Calculated properties

vdW-DF2 run on Ir2PtNi [Pmm2] (remark: doubtful: it includes the strain energy of another functional's geometry) finished: energy relative to the I-4m2 structure = -6.60 meV/atom